With harmonic transition-state theory on r2SCAN+rVV10//rev-vdW-DF2, we obtain for the elementary step CHCHC(O)CHCHC* + O* → CCHCHC(O)CHC* + OH* on Mo(110) (remark: the same calculation in rev-vdW-DF2 missed its lab check on barriers) a log10(k$_f$/s⁻¹) at 200 °C, per site at unit coverages of -3.6, a log10(k$_f$/s⁻¹) at 300 °C, per site at unit coverages of -0.7, a log10(k$_f$/s⁻¹) at 400 °C, per site at unit coverages of 1.4 and a 300 °C reverse rate constant per site at unit coverages, log10(k/s⁻¹) of 7.1.

With harmonic transition-state theory on RPBE//rev-vdW-DF2, we obtain for the reaction Ru(CH2CHCHCH2)(PhEt)* → Ru(CH2CHCHCH2)* + PhEt* on Ru(0001) (PhEt: ethylbenzene) a log10 k$_f$(200 °C) in s⁻¹ of 12.2, a log10 k$_f$(300 °C) in s⁻¹ of 12.4, a log10 k$_f$(400 °C) in s⁻¹ of 12.5, a 300 °C reverse rate constant per site at unit coverages, log10(k/s⁻¹) of 2.2 and a common logarithm of the reaction probability per molecule striking the surface from the gas at 300 °C of -2.1.